Computed values

We ran MACE-MPA-0+D3(BJ) (machine-learned potential) on trigonal CsPbAlCl₆ (space group P312, no. 149) and found that its K_0 is 17 GPa.

When monoclinic SrInGe (space group C2/m, no. 12) is calculated with DFT (PBEsol), the K_0 is 44 GPa.

We ran MACE-MPA-0 (machine-learned potential) on monoclinic Na₃Ag₂AuC₆ (space group C2/m, no. 12) and found that its K_0 is 40 GPa.

We ran HSE06 hybrid DFT on tetragonal CuTa₂Sb₃ (space group P4̄m2, no. 115) and found that its K_0 is 139 GPa.